DFT results

Crystal & Space group & System & Method & Remark & Result \\
\hline
orthorhombic AlFe$_4$GaTi$_2$ & No. 51 & Hf$_{Ti}$ (14-fold site), 25% Hf & r2SCAN & doubtful: the cells may be in different spin or electronic states, so their differences needn't come from the stated change & lattice constant a 4.410 Å; lattice constant b 5.561 Å; lattice constant c 8.835 Å; mean distance from the doped site to its 14 nearest neighbours 2.833 Å; change in volume per atom 7.758 % \\
Te & P3121 & Be substituting for Te, 5.56% Be & r2SCAN & - & lattice constant a 4.519 Å; lattice constant c 5.731 Å; mean distance from the doped site to its 2 nearest neighbours 2.448 Å; change in volume per atom -7.612 % \\
LiNbO3-type zinc metatitanate & - & Gd$_{Ti}$, 1 in 8 & PBEsol & - & lattice constant a 5.114 Å; lattice constant c 13.94 Å; mean distance from the doped site to its 3 nearest neighbours 2.163 Å; change in volume per atom 3.373 % \\
Mg2AuGa2 & C2/m & Li substituting for Au, 1 in 6 & r2SCAN & - & lattice constant a 10.01 Å; lattice constant b 3.522 Å; lattice constant c 11.16 Å; mean distance from the doped site to its 9 nearest neighbours 2.852 Å; change in volume per atom -0.630 % \\
triclinic Cl$_2$Li & No. 2 & - & PBEsol & - & lattice constant a 4.060 Å; lattice constant b 4.155 Å; lattice constant c 9.320 Å; density 1.906 g/cm³; mean distance to the nearest neighbour 2.267 Å; shortest distance between two atoms 2.056 Å \\
monoclinic Ag$_6$Al$_5$ & No. 8 & - & r2SCAN & - & lattice constant a 14.82 Å; lattice constant b 2.911 Å; lattice constant c 8.410 Å \\
monoclinic Hg$_2$S$_2$SeZn & No. 8 & P$_{S}$ (site 4 of 4), 1 in 12 & r2SCAN & - & lattice constant a 13.60 Å; lattice constant b 4.080 Å; lattice constant c 11.86 Å; mean distance from the doped site to its 4 nearest neighbours 2.379 Å; change in volume per atom -0.112 % \\
tetragonal BrInO$_4$Sb$_2$ & No. 123 & I$_{Br}$, 1 in 4 & r2SCAN & - & lattice constant a 3.743 Å; lattice constant c 9.215 Å; mean distance from the doped site to its 20 nearest neighbours 3.633 Å; change in volume per atom 1.864 % \\
trigonal SSeZr & No. 156 & As$_{Se}$ (site 4 of 4), 8.33% As & r2SCAN+D3(BJ) & - & lattice constant a 3.722 Å; lattice constant c 23.90 Å; mean distance from the doped site to its 3 nearest neighbours 2.658 Å; change in volume per atom -0.902 % \\
MnFe14Co & Cmmm & - & PBEsol & - & lattice constant a 5.584 Å; lattice constant b 7.882 Å; lattice constant c 7.884 Å \\
tetragonal InMg$_2$NbRh$_4$ & No. 123 & Au$_{Rh}$, 1 in 16 & r2SCAN & - & lattice constant a 4.395 Å; lattice constant c 6.449 Å; mean distance from the doped site to its 14 nearest neighbours 2.930 Å; change in volume per atom 1.125 % \\
rhombohedral ordered Sn$_{0.25}$Ge$_{0.75}$ & No. 160 & - & r2SCAN & - & lattice constant a 4.179 Å; lattice constant c 20.50 Å \\
monoclinic ordered Cd$_{0.5}$Hg$_{0.5}$Te & No. 14 & - & rVV10 & - & lattice constant a 6.316 Å; lattice constant b 6.536 Å; lattice constant c 14.66 Å; density 6.886 g/cm³; mean distance to the nearest neighbour 2.776 Å; β of the conventional cell 115.1 ° \\
tetragonal MnPd$_6$Ta & No. 123 & - & PBEsol & - & lattice constant a 3.890 Å; lattice constant c 7.760 Å \\
orthorhombic Mo$_3$Nb$_2$Ta & No. 35 & - & r2SCAN & - & lattice constant a 3.212 Å; lattice constant b 4.613 Å; lattice constant c 13.53 Å; density 10.85 g/cm³; mean distance to the nearest neighbour 2.730 Å; shortest distance between two atoms 2.676 Å \\
tetragonal silver thiogallate & - & Zn$_{Ag}$, 12.5% Zn & r2SCAN & - & lattice constant a 5.716 Å; lattice constant c 10.54 Å; mean distance from the doped site to its 4 nearest neighbours 2.402 Å; change in volume per atom 0.200 % \\
trigonal Hf$_2$N$_6$Ti$_3$Zr & No. 156 & - & r2SCAN & - & lattice constant a 3.052 Å; lattice constant c 15.87 Å \\
monoclinic SSe$_2$TeZr$_2$ & No. 8 & - & r2SCAN+D3(BJ) & - & lattice constant a 14.37 Å; lattice constant b 3.801 Å; lattice constant c 6.582 Å; density 5.189 g/cm³; mean distance to the nearest neighbour 2.658 Å; β of the conventional cell 117.2 ° \\
F$_3$MgTl fluoroperovskite & - & Zn$_{Tl}$, 1 in 8 & r2SCAN & - & lattice constant a 4.071 Å; mean distance from the doped site to its 12 nearest neighbours 2.823 Å; change in volume per atom -0.698 % \\
tetragonal CrV$_8$ & No. 139 & - & r2SCAN & - & lattice constant a 8.903 Å; lattice constant c 2.955 Å; density 6.515 g/cm³; mean distance to the nearest neighbour 2.538 Å; shortest distance between two atoms 2.522 Å \\
tetragonal AgAuCuPd & No. 99 & - & r2SCAN & - & lattice constant a 2.897 Å; lattice constant c 7.294 Å; density 12.88 g/cm³; mean distance to the nearest neighbour 2.664 Å; shortest distance between two atoms 2.584 Å \\
tetragonal PSU & No. 129 & N$_{S}$, 1 in 8 & PBEsol & - & lattice constant a 3.684 Å; lattice constant c 7.645 Å; mean distance from the doped site to its 5 nearest neighbours 2.519 Å; change in volume per atom -2.938 % \\
rhombohedral Mo$_3$Ta$_4$ & No. 166 & - & r2SCAN & - & lattice constant a 4.555 Å; lattice constant c 19.73 Å \\
monoclinic In$_3$La$_2$Zn$_2$ & No. 11 & Al$_{Zn}$, 1 in 8 & r2SCAN & - & lattice constant a 4.747 Å; lattice constant b 7.437 Å; lattice constant c 10.47 Å; mean distance from the doped site to its 5 nearest neighbours 2.834 Å; change in volume per atom 0.208 % \\
triclinic Ga$_4$In$_7$Sr$_3$ & No. 2 & - & r2SCAN & - & lattice constant a 4.619 Å; lattice constant b 9.061 Å; lattice constant c 9.520 Å \\
orthorhombic Al$_6$As$_3$GaP$_4$ & No. 44 & - & r2SCAN & - & lattice constant a 3.933 Å; lattice constant b 27.54 Å; lattice constant c 5.557 Å \\
tetragonal GeMoO$_8$Y$_2$ & No. 82 & La$_{Y}$ (site 2 of 2), 10% La & HSE06 & - & lattice constant a 5.104 Å; lattice constant c 11.10 Å; mean distance from the doped site to its 8 nearest neighbours 2.480 Å; change in volume per atom 1.324 % \\
orthorhombic Co$_6$Nb$_5$Ti & No. 71 & - & r2SCAN & - & lattice constant a 4.161 Å; lattice constant b 6.624 Å; lattice constant c 11.91 Å; density 8.760 g/cm³; mean distance to the nearest neighbour 2.506 Å; mean distance from Co to its 13 nearest neighbours 2.730 Å \\
hexagonal Au$_2$MgY & No. 194 & Li$_{Mg}$, 1 in 8 & r2SCAN & - & lattice constant a 4.626 Å; lattice constant c 9.037 Å; mean distance from the doped site to its 6 nearest neighbours 2.755 Å; change in volume per atom -0.472 % \\
stannite Cu2ZnGeS4 & I-42m & C substituting for Zn, 1 in 5 & r2SCAN & - & lattice constant a 5.303 Å; lattice constant c 10.35 Å; mean distance from the doped site to its 4 nearest neighbours 1.910 Å; change in volume per atom -1.740 % \\
Mg3RhAg & C2/c & In substituting for Mg (next to 2 Ag, 9 Mg and 3 Rh), 1 in 18 & r2SCAN & - & lattice constant a 4.594 Å; lattice constant b 16.30 Å; lattice constant c 4.600 Å; mean distance from the doped site to its 14 nearest neighbours 3.061 Å; change in volume per atom 0.186 % \\
PtNi2B & Cmcm & - & r2SCAN & - & lattice constant a 2.836 Å; lattice constant b 8.363 Å; lattice constant c 7.041 Å; density 12.86 g/cm³; mean distance to the nearest neighbour 2.065 Å; shortest distance between two atoms 2.016 Å \\